First-principles data

bare Cu(111), reaction Ru(EtCp)(dmpd) → C14H19Ru* + H* (by C-H scission; Ru(EtCp)(dmpd) = (2,4-dimethylpentadienyl)(ethylcyclopentadienyl)ruthenium) at a full inhibitor layer of acetylacetone (enol) (bound by Hacac → C5H7O2* + ½ H2; 2.7 per nm²), less one molecule per cell,, 1.48 nm² cell by r2SCAN+rVV10 (remark: not checked against measurements; the inhibitors move aside, over an unknown barrier) => transition-state energy referenced to the reactants at infinite separation 0.39 eV, ΔE‡ (from the adsorbed state) 1.54 eV, change in transition-state energy due to the inhibitor (inhibited − uninhibited, most favorable site on each) 0.46 eV, energy of the adsorbed products relative to the separated reactants -0.57 eV
clean Mo(110), reaction [C6H17N2Si]* + Ru(tmm)(CO)3 → [C6H17N2Si]Ru(tmm)(CO)2* + CO (Ru(tmm)(CO)3 = tricarbonyl(trimethylenemethane)ruthenium) at a full inhibitor layer of bis(dimethylamino)dimethylsilane (bound by SiMe2(NMe2)2 → SiC6H17N2* + ½ H2; 2.0 per nm²), 1.54 nm² surface unit cell, gas-phase pressure of 10 Pa by transition-state theory on rev-vdW-DF2//r2SCAN+rVV10 (remark: not checked against measurements; an upper limit; from a constrained structure, not a true saddle; the final products' energy is unknown; the true top may be higher; with estimated vibrations) => log10(net TOF / s⁻¹) at 150 °C, without competing reactions -20.4, log10(net TOF / s⁻¹) at 250 °C, without competing reactions -17.1
clean W(110), H2 adsorbed on a full inhibitor layer of 1-hexyne (bound by BuCCH → C6H9* + ½ H2; 5.4 per nm²), 1.48 nm² periodic slab model by r2SCAN+rVV10 => adsorption-induced change in cell dipole moment, positive with the positive end outward 0.00 e Å, work-function shift on adsorption 0.01 eV, ΔE_ZPE of adsorption 0.07 eV, adsorption entropy ΔS_ads at 250 °C and 1 bar, harmonic approximation -88 J/(mol K)
clean Pt(111), MoCl5 adsorbed on a full inhibitor layer of butanal (bound by butanal → C4H7O* + ½ H2; 5.4 per nm²), less one molecule per cell,, 1.67 nm² surface unit cell, gas-phase pressure of 10 Pa by transition-state theory on rev-vdW-DF2//r2SCAN+rVV10 (remark: not checked against measurements; it binds more strongly between the inhibitors; rates may be too high at low temperature; the adsorbed precursor is ionized, so this holds only at about one per cell; the reference layer relaxed to a lower form; with estimated vibrations) => base-10 logarithm of the equilibrium fractional coverage of the intact adsorbate at 400 °C, without reactions -8.0